We ran MACE-MPA-0 (machine-learned potential) on the point defect V_Sn[0] in SnGe6Si (space group P3m1) (32-atom supercell, elemental reference states) and found that its formation energy E_f is 1.15 eV.
When a neutral La vacancy in Ba2LaNbO6 (space group C2/m) (40-atom cell, from the pure elements) is calculated with GGA-PBEsol, the formation energy E_f is 11.88 eV.
When the point defect V_As[0] in wurtzite aluminum arsenide (space group P63mc) (As-rich case, periodic cell with 36 atoms) is calculated with LDA (remark: doubtful: it includes the strain energy of another functional's geometry), the formation energy E_f is 3.90 eV.
When the point defect F_i[0] in Ge (germanium) (space group I41/amd) (biaxially strained by +1% in the (001) plane, supercell of 32 atoms, pure-element chemical potentials) is calculated with GGA-PBEsol, the formation energy E_f is -1.83 eV.
We ran PBE+D4 on the point defect V_Ag[0] in AgCuIn4 (space group I422) (24-atom supercell, elemental reference states) (remark: doubtful: it includes the strain energy of another functional's geometry) and found that its formation energy E_f is 0.32 eV.
When the point defect V_In[0] in β-NaFeO2-type LISe (32-atom supercell, elemental reference states) is calculated with PET-OMat-S+D3(BJ) (machine-learned potential), the formation energy E_f is 4.11 eV.
We ran r²SCAN on a neutral In vacancy in InGa2P2As (space group Cm) (36-atom cell, from the pure elements) and found that its formation energy E_f is 4.42 eV.
When the point defect V_Si[0] (next to 4 Co) in Co2NiSi6 (space group P-3m1) (36-atom supercell, elemental reference states) is calculated with PET-OMat-S (machine-learned potential), the formation energy E_f is 2.15 eV.